optB88-vdW//rev-vdW-DF2 predicts that the reaction TiCl4(g) + 4 Si2H6(g) → TiSi2(s) + 2 SiCl2(g) + 4 H2(g) + 4 SiH4(g) (remark: this method missed its lab check, putting depositions too far uphill) has a ΔE_rxn (electronic) of 2.35 eV, a Gibbs reaction energy at 200 °C, all gases at 1 bar each of -0.56 eV, a Gibbs reaction energy at 300 °C, all gases at 1 bar each of -1.10 eV and a Gibbs reaction energy at 400 °C, all gases at 1 bar each of -1.64 eV.
r2SCAN+rVV10//rev-vdW-DF2 predicts that the reaction WCl5(g) + 5 Zn(C2H5)2(g) → W(s) + 5 Zn(C2H5)Cl(g) + 5 C2H4(g) + 5/2 H2(g) (remark: this method missed its lab check, putting depositions too far uphill) has a ΔE_rxn (electronic) of 0.41 eV, a Gibbs reaction energy at 200 °C, all gases at 1 bar each of -4.49 eV, a Gibbs reaction energy at 300 °C, all gases at 1 bar each of -5.36 eV and a Gibbs reaction energy at 400 °C, all gases at 1 bar each of -6.23 eV.
rev-vdW-DF2 gives the reaction CoCp2(g) + 10 O2(g) → Co(s) + 10 CO2(g) + 5 H2(g) (remark: this method missed its lab check, putting depositions too far uphill) a ΔE_rxn (electronic) of -41.04 eV, a Gibbs reaction energy at 200 °C, all gases at 1 bar each of -43.48 eV, a Gibbs reaction energy at 300 °C, all gases at 1 bar each of -43.88 eV and a Gibbs reaction energy at 400 °C, all gases at 1 bar each of -44.29 eV.
rev-vdW-DF2 gives the reaction Ru(hfac)2(CO)2(g) + BH3(g) → Ru(s) + BH2OC(CF3)(CHC(CF3)(O))(g) + Hhfac(g) + 2 CO(g) (Hhfac: hexafluoroacetylacetone (enol), hfac: hexafluoroacetylacetonate) (remark: this method missed its lab check, putting depositions too far uphill) a ΔE_rxn (electronic) of 0.35 eV, a Gibbs reaction energy at 200 °C, all gases at 1 bar each of -1.35 eV, a Gibbs reaction energy at 300 °C, all gases at 1 bar each of -1.69 eV and a Gibbs reaction energy at 400 °C, all gases at 1 bar each of -2.03 eV.
RPBE//rev-vdW-DF2 gives the reaction Cu(hfac)(vtms)(g) + 18/5 H2O(g) → Cu(s) + vtms(g) + 14/5 CO2(g) + 11/10 C2H2(g) + 6 HF(g) (hfac: hexafluoroacetylacetonate, vtms: vinyltrimethylsilane, SiC5H12) (remark: this method missed its lab check, putting depositions too far uphill) a ΔE_rxn (electronic) of -0.80 eV, a Gibbs reaction energy at 200 °C, all gases at 1 bar each of -5.74 eV, a Gibbs reaction energy at 300 °C, all gases at 1 bar each of -6.68 eV and a Gibbs reaction energy at 400 °C, all gases at 1 bar each of -7.63 eV.
optB88-vdW//rev-vdW-DF2 predicts that the reaction Ni(tmeda)Cl2(g) + 1/3 (CH3)2NNH2(g) → Ni(s) + tmeda(g) + 2/3 HCN(g) + 2 HCl(g) (tmeda: tetramethylethylenediamine) (remark: this method missed its lab check, putting depositions too far uphill) has a ΔE_rxn (electronic) of 1.77 eV, a Gibbs reaction energy at 200 °C, all gases at 1 bar each of -0.35 eV, a Gibbs reaction energy at 300 °C, all gases at 1 bar each of -0.72 eV and a Gibbs reaction energy at 400 °C, all gases at 1 bar each of -1.09 eV.
optB88-vdW//rev-vdW-DF2 predicts that the gas-to-solid reaction Mo(N(CH3)2)4(g) + 6 SiH2I2(g) → MoSi2(s) + 4 SiHI3(g) + 4 CH3NCH2(g) + 6 H2(g) (remark: this method missed its lab check, putting depositions too far uphill) has a ΔE_rxn (electronic) of 1.92 eV, a Gibbs reaction energy at 200 °C, all gases at 1 bar each of -3.01 eV, a Gibbs reaction energy at 300 °C, all gases at 1 bar each of -3.88 eV and a Gibbs reaction energy at 400 °C, all gases at 1 bar each of -4.76 eV.